* clean β-Si3N4(0001) surface, etch step NF3(g) → 3 F (each on 1 Si) + N (on 1 N), with the surface's Si-N parted (NF3 breaking its N-F bond), 1.50 nm² cell: RPBE//r2SCAN+rVV10 (remark: not checked against measurements; the surface is metastable, as it has a lower form) adsorption energy before reaction (negative if bound) 0.13 eV, reaction energy (from the separated reactants to the product) -11.79 eV
* the gas-phase dissociation tBuNHNH2 → (CH3)3CNNH2 + H, parent molecule: tert-butylhydrazine: PBE0-D3(BJ)//ωB97X-D3(BJ) (remark: not checked against measurements) bond dissociation energy at 0 K 3.20 eV
* H2S adsorbed on fluorinated hexagonal La2O3(0001), with 15.0 F per nm², coverage 0.83 per nm², intact: r2SCAN+rVV10 (remark: one of several forms of this termination; the surface is metastable, as it has a lower form) net Bader charge on the adsorbate 0.07 e, vacuum level shift on adsorption -0.37 eV
* LiRuGa2 [Fm-3m]: DFT-r2SCAN (remark: not checked against measurements) share of the projected density of states at the Fermi level (Ga p orbitals) 36 %, share of the projected density of states at the Fermi level (Ga d orbitals) 1 %
* parallel bilayer of SnS2 on H-MoTe2 in AbA BcA stacking, sites lettered from the bottom, anions in capitals, strained to a common lattice: rev-vdW-DF2 (remark: not checked against measurements) electrostatic potential step (vacuum above minus below) -310.3 mV, interlayer shear mode of rigid layers 20.3 cm-1, interlayer breathing mode of rigid layers 31.0 cm-1
* gas-phase reaction Hf(CH3)2Cp2 + B(OH)(OSiH3)2 → Hf(OB(OSiH3)2)(CH3)Cp2 + CH4, second reactant: a molecular model of boron's hydroxyl; surface modeled: silica: ωB97X-D3(BJ) Hf-O distance (new bond in the first product) 1.99 Å, Hf-O Mayer bond order (new bond in the first product) 0.87, Hirshfeld charge on the Hf in the first product 0.59 e, H-C distance (new bond in the second product) 1.10 Å, H-C Mayer bond order (new bond in the second product) 1.00
* the gas-phase dissociation AlMe2(O2CH) → AlMe(O2CH) + CH3: ωB97M-V//ωB97X-D3(BJ) (remark: not checked against measurements) bond dissociation energy at 0 K 3.82 eV
* bare Mo(110) versus amorphous SiO2 with 4.1 OH per nm², initial uptake of (cyclopentadienyl)indium with no inhibitor, precursor at 10 Pa: transition-state theory on optB88-vdW//r2SCAN+rVV10 (no better than guessing on published processes) (remark: r2SCAN+rVV10 missed its lab check on sticking probabilities; first steps on ideal surfaces, not a film's selectivity; one patch of a glass that a learned potential made; the reference surface relaxed to a lower form; the slab has a lower form; this approach missed its lab check on selectivity; uptake on Mo(110) may be too high) log10 of the uptake rate on Mo(110) over that on SiO2 (150 °C) 0.6, log10 of the uptake rate on Mo(110) over that on SiO2 (250 °C) 1.0, log10 of the uptake rate on Mo(110) over that on SiO2 (350 °C) 1.3